Calculated properties

When the Cl_O defect in a-In-Zn-O (In/Zn = 1/5) (EF at the conduction band edge, referenced to half the total energies of Cl₂ and O₂) is calculated with HISS (remark: a learned potential made the glass; not checked against measurements; the sites that gave a value needn't be typical; some sites trap no further electrons; some of its traps are shallow in r2SCAN, and may ionise in a larger cell), the formation energy spread (1σ) over sites at charge -1 is 1.16 eV.